When Cs2PaCl7 in C2/c is calculated with r²SCAN+rVV10, the electric field gradient V_zz at Cs is -4.14 ×10²¹ V/m², the asymmetry parameter of the electric field gradient at Cs is 0.25, the modulus of the cesium nuclear quadrupole coupling e²Qq/h is 0.343 MHz, the highest zero-field quadrupole resonance frequency of the Cs nuclei is 0.073 MHz, the electric field gradient V_zz at Pa is -23.6 ×10²¹ V/m² and the asymmetry parameter of the electric field gradient at Pa is 0.50.
When SrSbO2F in P21/m is calculated with DFT (r2SCAN), the electric field gradient V_zz at Sr is 7.48 ×10²¹ V/m², the asymmetry parameter of the electric field gradient at Sr is 0.24, the modulus of the strontium nuclear quadrupole coupling e²Qq/h is 55.2 MHz, the highest zero-field quadrupole resonance frequency of the Sr nuclei is 9.16 MHz, the electric field gradient V_zz at Sb is -40.7 ×10²¹ V/m² and the asymmetry parameter of the electric field gradient at Sb is 0.48.
We ran r²SCAN+U on TlInUCl6 in P-31c and found that its electric field gradient V_zz at Cl is -3.86 ×10²¹ V/m², its asymmetry parameter of the electric field gradient at Cl is 0.92, its modulus of the chlorine nuclear quadrupole coupling e²Qq/h is 7.62 MHz and its highest zero-field quadrupole resonance frequency of the Cl nuclei is 4.31 MHz.
We ran DFT (r2SCAN) on Pd6BiSb in Pmma and found that its electric field gradient V_zz at Bi is -6.72 ×10²¹ V/m², its asymmetry parameter of the electric field gradient at Bi is 0.86, its modulus of the bismuth nuclear quadrupole coupling e²Qq/h is 68.6 MHz and its highest zero-field quadrupole resonance frequency of the Bi nuclei is 10.7 MHz.
We ran r²SCAN+rVV10 on KGe5Br11 in C2/m and found that its electric field gradient V_zz at K is 1.88 ×10²¹ V/m², its asymmetry parameter of the electric field gradient at K is 0.92, its modulus of the potassium nuclear quadrupole coupling e²Qq/h is 2.75 MHz and its highest zero-field quadrupole resonance frequency of the K nuclei is 1.56 MHz.
We ran DFT (r2SCAN) on VAsO4 in P21/c and found that its electric field gradient V_zz at V is -5.97 ×10²¹ V/m², its asymmetry parameter of the electric field gradient at V is 0.18, its modulus of the vanadium nuclear quadrupole coupling e²Qq/h is 7.50 MHz, its highest zero-field quadrupole resonance frequency of the V nuclei is 1.60 MHz, its electric field gradient V_zz at As is -8.60 ×10²¹ V/m² and its asymmetry parameter of the electric field gradient at As is 0.81.
When KSeF5 in Pnma is calculated with DFT (r2SCAN), the electric field gradient V_zz at K is -0.62 ×10²¹ V/m², the asymmetry parameter of the electric field gradient at K is 0.85, the modulus of the potassium nuclear quadrupole coupling e²Qq/h is 0.899 MHz, the highest zero-field quadrupole resonance frequency of the K nuclei is 0.501 MHz, the electric field gradient V_zz at Se is -20.2 ×10²¹ V/m² and the asymmetry parameter of the electric field gradient at Se is 0.02.
When Cu2MgGaS4 in I-42m is calculated with DFT (r2SCAN), the electric field gradient V_zz at S is 6.33 ×10²¹ V/m², the asymmetry parameter of the electric field gradient at S is 0.89, the modulus of the sulfur nuclear quadrupole coupling e²Qq/h is 10.6 MHz and the highest zero-field quadrupole resonance frequency of the S nuclei is 5.98 MHz.